DFT results

With r²SCAN+U, we obtain for F₄NaNi in P2₁/c an average volume of sodium atoms by Bader partitioning of 8.2 Å³, an average volume of nickel atoms by Bader partitioning of 7.2 Å³ and an average volume of fluorine atoms by Bader partitioning of 14.0 Å³.

With DFT-r2SCAN, we obtain for La₂LiPt₄Si₃ in P-4m2 an average volume of lithium atoms by Bader partitioning of 3.0 Å³, an average volume of lanthanum atoms by Bader partitioning of 20.4 Å³, an average volume of platinum atoms by Bader partitioning of 24.7 Å³ and an average volume of silicon atoms by Bader partitioning of 13.2 Å³.

Calculations on Ag₃Cu₂Sr in P6/mmm with DFT-r2SCAN yield an average volume of strontium atoms by Bader partitioning of 19.6 Å³, an average volume of copper atoms by Bader partitioning of 16.1 Å³ and an average volume of silver atoms by Bader partitioning of 21.4 Å³.

Calculations on Cl₆CsRb₂Tl₃ in C2/m with r²SCAN+rVV10 yield an average volume of cesium atoms by Bader partitioning of 38.1 Å³, an average volume of rubidium atoms by Bader partitioning of 28.6 Å³, an average volume of thallium atoms by Bader partitioning of 33.4 Å³ and an average volume of chlorine atoms by Bader partitioning of 36.1 Å³.

Calculations on B₂PTa₅ in I4/mcm with DFT-r2SCAN yield an average volume of tantalum atoms by Bader partitioning of 14.0 Å³, an average volume of boron atoms by Bader partitioning of 10.8 Å³ and an average volume of phosphorus atoms by Bader partitioning of 17.2 Å³.

Calculations on CoFe₂Ni₈ in C2/m with DFT-r2SCAN yield an average volume of iron atoms by Bader partitioning of 10.1 Å³, an average volume of cobalt atoms by Bader partitioning of 10.7 Å³ and an average volume of nickel atoms by Bader partitioning of 10.9 Å³.

Calculations on PtS₄Se₂Ta₂ in C2/m with r²SCAN+rVV10 yield an average volume of platinum atoms by Bader partitioning of 19.6 Å³, an average volume of tantalum atoms by Bader partitioning of 12.0 Å³, an average volume of selenium atoms by Bader partitioning of 25.0 Å³ and an average volume of sulfur atoms by Bader partitioning of 22.4 Å³.

Calculations on F₅MnNa₂ in P2₁/c with r²SCAN+U yield an average volume of sodium atoms by Bader partitioning of 8.4 Å³, an average volume of manganese atoms by Bader partitioning of 7.6 Å³ and an average volume of fluorine atoms by Bader partitioning of 15.6 Å³.

With r²SCAN+rVV10, we obtain for Ag₂CdS₄Sn in Pm an average volume of silver atoms by Bader partitioning of 22.6 Å³, an average volume of cadmium atoms by Bader partitioning of 19.9 Å³, an average volume of tin atoms by Bader partitioning of 19.4 Å³ and an average volume of sulfur atoms by Bader partitioning of 27.6 Å³.

With DFT-r2SCAN, we obtain for O₁₂Rb₄SnU₃ in Im-3m an average volume of rubidium atoms by Bader partitioning of 23.0 Å³, an average volume of uranium atoms by Bader partitioning of 14.3 Å³, an average volume of tin atoms by Bader partitioning of 18.3 Å³ and an average volume of oxygen atoms by Bader partitioning of 15.0 Å³.

With DFT-r2SCAN, we obtain for AgAu₆Sn₂ in C2/m an average volume of silver atoms by Bader partitioning of 16.3 Å³, an average volume of gold atoms by Bader partitioning of 20.6 Å³ and an average volume of tin atoms by Bader partitioning of 20.0 Å³.

Calculations on C₈H₈Br₂N₂O₃ in Cc with r²SCAN+rVV10 yield an average volume of carbon atoms by Bader partitioning of 7.4 Å³, an average volume of hydrogen atoms by Bader partitioning of 5.4 Å³, an average volume of oxygen atoms by Bader partitioning of 16.1 Å³, an average volume of nitrogen atoms by Bader partitioning of 13.9 Å³ and an average volume of bromine atoms by Bader partitioning of 34.6 Å³.

Calculations on C13H16N2O3 in P-1 with r²SCAN+rVV10 yield an average volume of carbon atoms by Bader partitioning of 9.5 Å³, an average volume of hydrogen atoms by Bader partitioning of 5.0 Å³, an average volume of oxygen atoms by Bader partitioning of 17.7 Å³ and an average volume of nitrogen atoms by Bader partitioning of 13.2 Å³.

Calculations on Cu₂IrSr in R-3m with DFT-r2SCAN yield an average volume of strontium atoms by Bader partitioning of 19.9 Å³, an average volume of iridium atoms by Bader partitioning of 28.0 Å³ and an average volume of copper atoms by Bader partitioning of 16.0 Å³.

Calculations on AgAl₆Ga₈ in P-3 with DFT-r2SCAN yield an average volume of silver atoms by Bader partitioning of 25.9 Å³, an average volume of gallium atoms by Bader partitioning of 21.5 Å³ and an average volume of aluminum atoms by Bader partitioning of 12.2 Å³.

With DFT-r2SCAN, we obtain for AlLa₁₄Sc in P4/mmm an average volume of lanthanum atoms by Bader partitioning of 34.8 Å³, an average volume of scandium atoms by Bader partitioning of 27.2 Å³ and an average volume of aluminum atoms by Bader partitioning of 37.2 Å³.